Calculated properties

Within HSE06+D3, LiCuBr2 in R-3m is found to have a calculated smallest direct gap of 4.33 eV, a mass per unit volume of 3.99 g cm⁻³ and a ΔE vs. competing phases of 112 meV/atom. Within r2SCAN+rVV10, Lu2Bi2Hf3S12 in P1 is found to have a mass per unit volume of 6.06 g cm⁻³, a ΔE vs. competing phases of 52 meV/atom and a cohesive energy of 5.29 eV per atom. RbAuSe in Cmcm was studied in HSE06 hybrid DFT, where its calculated band-gap energy equals 2.66 eV. MgSn2F6 in R3 was studied in rev-vdW-DF2, where its formation enthalpy equals -2.72 eV per atom. NbCoGe in Pnma was studied in r2SCAN meta-GGA, where its cell volume per atom equals 14.0 Å3/atom. NiCr2O6 in P42/mnm was studied in r2SCAN+U, where its cell volume per atom equals 9.4 Å3/atom. Within r2SCAN+U, VWO4 in C2/m is found to have a maximum local moment m_max of 1.48 μ_B, a μ0M of 0.00 T and a FM stabilisation energy against the most favourable competing order of -42 meV per magnetic atom. Within r2SCAN meta-GGA, Pt4Sn6Sb3Te3 in R3 (wavelength: 633, thickness: 10) is found to have a smallest eigenvalue of the plasma frequency tensor of 1.60 eV, a reflectance R at λ = 633 nm of 56 %, a plasmonic quality factor −ε1/ε2 at 633 nm of 0.00, a L* of 79, an a* (+ red, − green) of 1 and a yellowness (b*) of 1.